Computed values

Q: What does DFT-PBEsol give for ScFeAl [Imma]?
A: The largest atom-resolved magnetic moment is 1.56 μ_B, the saturation magnetization is 0.32 T, the unsigned degree of spin polarisation at E$_F$ is 25 % and the min(E$_{non}$-FM) − E$_{FM}$ is 22 meV per magnetic atom.

Task: estimate the DFT (r2SCAN) result for MgCuZn$_3$ [R-3m].
Answer: V/N 15 Å³ per atom

Q: What does r²SCAN+U+rVV10 give for LiBa3RuMoO9 [#164]?
A: The V/N is 14 Å³ per atom.

Task: estimate the DFT (r2SCAN) result for ZnAuF$_3$ [P-1].
Answer: mass density 7.99 g cm⁻³, formation energy ΔE$_{cp}$ relative to the most competing phases 47 meV/atom, atomisation energy per atom 3.34 eV per atom and density of states at the Fermi level 0.04 per eV per atom